Calculated properties

| Crystal | System | Theory | Remark | Removal energy (at the easiest site found, with any ligands taken from the surface) [eV] |
|---|---|---|---|---|
| clean Ir(100) surface after uptake of 6.8 Cl atoms/nm² | removal of one surface atom as Ir(g), 1.18 nm² surface cell | RPBE//r2SCAN+rVV10 | not checked against measurements; an upper bound | 6.80 |
| I-covered Si(111) at 10.4 I atoms/nm², starting from the clean (2×2) reconstruction with adatoms and rest atoms | removal of one surface atom as SiI2(g), 1.53 nm² surface cell | rev-vdW-DF2//r2SCAN+rVV10 | not checked against measurements; a rebuilt layer, which a real surface needn't reach; an upper bound | 2.71 |
| clean Au(100) surface after uptake of 0.7 F atoms/nm² | removal of one surface atom as AuF(g), 1.34 nm² surface cell | RPBE//r2SCAN+rVV10 | not checked against measurements; an upper bound | 2.42 |
| Ge(111), with one H on each top Ge atom, after adsorbing 4.8 HCl per nm² | removal of one surface atom as GeCl2(g), 1.25 nm² cell | r2SCAN+rVV10 | not checked against measurements; a rebuilt layer, which a real surface needn't reach; an upper bound | 2.76 |
| clean ZrN(100) surface after uptake of 9.5 O atoms/nm² | removal of one surface atom as NO(g), 0.84 nm² surface cell | RPBE//r2SCAN+rVV10 | not checked against measurements; a rebuilt layer, which a real surface needn't reach; an upper bound; the slab may be too thin | 7.49 |
| clean GaAs(110) surface after uptake of 13.3 F atoms/nm² | removal of one surface atom as GaF3(g), 1.35 nm² surface cell | HSE06//r2SCAN+rVV10 | not checked against measurements; a rebuilt layer, which a real surface needn't reach; an upper bound | 1.58 |
| initially bare Mo(211), after adsorbing 6.2 Br per nm² | removal of one surface atom as MoBr4(g), 0.97 nm² cell | r2SCAN+rVV10 | not checked against measurements; an upper bound; r2SCAN+rVV10's magnetism here may be an artefact | 9.48 |
| bare tetragonal SrTiO3(001), SrO-ended, after 5.0 O per nm² were each replaced by 2 Br | removal of one surface atom as TiBr4(g), 1.21 nm² surface cell | rev-vdW-DF2//r2SCAN+rVV10 | not checked against measurements; a rebuilt layer, which a real surface needn't reach; an upper bound | 6.40 |
| initially bare Si0.5Ge0.5(100), with buckled dimers (p(2×2)), after adsorbing 9.8 H per nm² | removal of one surface atom as GeH4(g), 1.23 nm² cell | HSE06//r2SCAN+rVV10 | not checked against measurements; a rebuilt layer, which a real surface needn't reach; an upper bound; one random arrangement of the alloy | 3.33 |
| rearranged form of fluorinated α-Al2O3(1-102), with terminal F and bridging F, after adsorbing 1.6 HF per nm² | removal of one surface atom as H2O(g), 1.22 nm² surface cell | r2SCAN+rVV10 | not checked against measurements; a rebuilt layer, which a real surface needn't reach; an upper bound | 3.63 |
| diamond(100)-(2×1), with one H on each dimer atom, after replacing 11.9 H per nm² by Cl | removal of one surface atom as CCl2(g), 1.01 nm² surface cell | rev-vdW-DF2//r2SCAN+rVV10 | not checked against measurements; an upper bound | 5.40 |
| fluorinated monoclinic HfO2(001), with 7.6 bridging F per nm², after adsorbing 7.6 HF per nm² | removal of one surface atom as H2O(g), 1.05 nm² surface cell | HSE06//r2SCAN+rVV10 | not checked against measurements; a rebuilt layer, which a real surface needn't reach; an upper bound; the starting surface has a lower form | 0.72 |